DFT results

GaAl3Sb2As2 (Pmm2) | hybrid DFT (HSE06) | ΔE$_{f}$ -0.40 eV/atom
CdHg$_{5}$S$_{2}$Se$_{4}$ (#1), biaxially strained by +0.5% in the (001) plane | Stillinger-Weber (force field) | minimum optical phonon frequency ω$_{min}$ at the Γ point (imaginary modes negative) 51.43 cm-1
GeHfO$_{3}$ (#160) | PET-OMAD-S+D3(BJ) (machine-learned potential) | bulk modulus K 126 GPa
Zr$_{2}$AuAs$_{4}$ (#115), with the lattice vectors of Zr$_{2}$CuAs$_{4}$ | HSE12s+SOC | computed energy band gap 0.00 eV
elpasolite K$_{2}$LiScF$_{6}$ | DFT (r2SCAN) | computed energy band gap 7.61 eV
ordered ZnSi$_{0.75}$Ge$_{0.25}$N$_{2}$ (#1) | DFT (PBEsol) | ΔE$_{f}$ -0.75 eV/atom
lithium strontium orthosilicate (Li$_{2}$SrSiO$_{4}$) (#121) | DFT (PBEsol) | computed direct band gap 5.558 eV
Ta$_{4}$Al$_{3}$ (#191) | r2SCAN+SOC | ΔE$_{f}$ -0.26 eV/atom